Simulation summary

* Ga1 N1 O2 Zn2 [No. 36]: HSE06 theoretical minimum direct band gap 2.41 eV, theoretical band gap with SOC 2.41 eV
* Se3 Sr1 Zr1 [No. 62], neutral V_Zr: r2SCAN+rVV10 vacancy-induced Δμ_tot 0.00 Bohr magnetons
* Cu1 Ni1 Ru1 Si1 [No. 216]: r²SCAN density 8.96 g cm⁻³, ΔE vs. competing phases 101 meV atom⁻¹, cohesive energy per atom 5.17 eV/atom, DOS at EF 0.44 per eV per atom
* Mg2 O4 Sn1 [No. 55]: HSE06 smallest HSE06 direct gap between the first and second conduction bands near the band edge (up to 5 eV) 2.06 eV
* zircon-type ThSiO4, neutral V_Si: r²SCAN vacancy-induced Δμ_tot 2 Bohr magnetons
* C4 Hf1 Nb3 [No. 221]: r²SCAN density 9.10 g cm⁻³, ΔE vs. competing phases 13 meV atom⁻¹, cohesive energy per atom 7.76 eV/atom, DOS at EF 0.31 per eV per atom
* La1 Te3 Y1 [No. 63]: HSE06 with spin-orbit coupling where it matters, averaged at 300 K, over all directions avg. mh* at the HSE06 level 0.38 m_e
* Al15 C8 Ga1 S8 [No. 5]: r2SCANh theoretical E_gap 2.60 eV
* scheelite LiYF4: r2SCAN+rVV10 shear modulus 33 GPa, Young modulus 89 GPa [expt.: shear modulus 32 GPa, Young's modulus 76 GPa (laser rod material)]
* Cu2 Ge1 O3 [No. 9]: HSE06 theoretical minimum direct band gap 1.76 eV, theoretical band gap with SOC 1.66 eV, density 5.32 g cm⁻³, ΔE vs. competing phases 139 meV atom⁻¹
* InSiTe3 [R-3], (0001) surface: HSE06, as a correction to r2SCAN+rVV10 IP (HSE06) 5.49 eV, E_vac − E_CBM (HSE06, most stable face) 4.31 eV
* Hf1 N2 Y1 [No. 166], copper dissolved at low concentration: r²SCAN Cu solution energy E_sol 1.84 eV, solution energy of Cu at the solubility limit 1.84 eV, ΔV per Cu atom -3.2 Å3, enthalpy of solution at saturation relative to that from the pure element 0.00 eV
* B2 C6 Ca1 [No. 42]: r2SCAN+rVV10 V/N 11.3 Å³/atom
* Ba1 O3 [No. 41]: r2SCAN+rVV10 density 4.69 g cm⁻³, ΔE vs. competing phases 111 meV atom⁻¹, cohesive energy per atom 4.22 eV/atom
* La1 Pd2 Sb2(112) surface [No. 129]: r2SCAN+rVV10 surface energy per unit area 0.96 J/m²
* Fe3 Pt1 Sb8 [No. 10]: r²SCAN average energy of a set of vacancies 1.95 eV
* Ge1 Nb1(210) surface [No. 198]: r²SCAN E_vac − EF 4.40 eV
* B2 Ba1 Na4 O30 Si10 Ti2 [No. 2]: HSE06 theoretical minimum direct band gap 5.39 eV
* MgZr2Te4 [P-1]: r²SCAN maximum local magnetic moment 0.54 Bohr magnetons, saturation magnetic polarisation Js 0.00 T, abs(P(EF)) 0.00 %, E(lowest non-FM order) − E(FM) -16 meV per magnetic atom
* Cd1 Mg2 S2 Se1 [No. 36], N_S: r2SCAN+rVV10, against HSE06's band edges donor ionization energy 2.83 eV, acceptor transition level relative to the valence band maximum 0.87 eV, depth of the defect's deepest level from the nearer band edge 0.87 eV
* K1 Sb1 Zn1 [No. 194]: r2SCAN with spin-orbit coupling energy gap from the r2SCAN meta-GGA with spin-orbit interaction 0.92 eV
* La4 N2 Se3 [No. 15]: r2SCAN+rVV10 net magnetic moment μ 0.00 μ_B/atom
* Ni2 Pt3 [No. 2], Al_i: r²SCAN (remark: with one Ni atom pushed out of its site) intercalation voltage for one added Al atom -0.13 V, ΔV_rel(Al_i) 17.3 Å3
* Cd3 S2 Te1 [No. 43]: HSE06 enthalpy of formation -0.69 eV/atom